Simulation summary

## Pb2CdSe2Te (P3m1)
r2SCAN results
cell volume per atom: 28.9 Å3/atom

## InAl2GaAs2Sb2 (Pm)
r2SCAN results
cell volume per atom: 27.3 Å3/atom

## Ba2LaTaO6 (I4/m)
GW (G0W0 from HSE06) results
calculated energy band gap: 5.55 eV

## Ba2CdIn (Fm-3m)
PET-OMAD-S (machine-learned potential) results
cell volume per atom: 36.4 Å3/atom

## NbVFe (Imma), cell parameters taken from NbMnFe
PBEsol results
calculated energy band gap: 0.00 eV

## CaMgBiBr (R-3m), on the lattice of CaMgBiI
HSE06+D3 results
calculated minimum vertical band gap: 1.975 eV

## SrZn2Al2 (I4/mmm)
r2SCAN results
out-of-plane (c-axis) ρλ product: 14.85 10⁻¹⁶ Ω m²

## BaMgAg2Si (I-4m2), cell parameters taken from BaMgAg2Al
HSE06 results
calculated energy band gap: 0.00 eV

## KZrO3 (C2/m)
HSEsol+SOC results
remark: doubtful
hole eff. mass (directional harmonic avg.): 2.573 m₀

## ZnIn3AsTe4 (P1)
LDA results
heat of formation: -0.32 eV atom⁻¹

## In2BP3 (I-4m2)
SOGGA results
bulk modulus B0: 88 GPa

## TiCu4Al (Cmmm)
TM results
mean density of states in a window of roughly ±0.2 eV centred on EF: 0.303 states/eV per atom

## K4AuCl3 (Pm-3m)
PBEsol results
static relative permittivity: 5.9

## CoAl2 (Fm-3m)
vdW-DF-C09 results
bulk modulus B0: 122 GPa

## Pb4SiGe3 (P3m1), -1.5% biaxial strain in the (10-10) plane
HSE06 results
calculated energy band gap: 0.00 eV

## SrTeO4 (P2/c)
PBEsol results
hole eff. mass (directional harmonic avg.): 2.453 m₀

## BaIn2TeSe3 (C2)
HISS+SOC results
calculated energy band gap: 2.65 eV

## Ga2Te5 (I4/m), +1.2% biaxial strain parallel to (001)
WC results
cell volume per atom: 31.2 Å3/atom

## Ca2Au3Ga (Pmm2)
PET-OMat-S (machine-learned potential) results
bulk modulus B0: 55 GPa

## CoPt4 (I4/mmm)
r2SCAN results
a-axis lattice constant: 2.731 Å
cell parameter along the c axis: 19.47 Å
theoretical density: 19.19 g/cm³
mean distance to the closest neighbouring atom: 2.669 Å
mean Co–neighbor distance (12 nearest neighbors): 2.663 Å

## CaAl2S4 (I422)
PET-MAD-S 1.6 (machine-learned potential) results
remark: without LO-TO splitting
highest optical phonon frequency at Γ: 523 cm^-1

## Ta4AlGe (I422)
PBEsol results
heat of formation: -0.27 eV atom⁻¹

## gamma-TiAl
r2SCAN results
calculated energy band gap: 0.00 eV
experiment: TiAl (phase not stated): band gap = 0 eV (metallic, no gap)

## Fe3Zn (P-6m2)
MACE-MPA-0 (machine-learned potential) results
cell volume per atom: 12.1 Å3/atom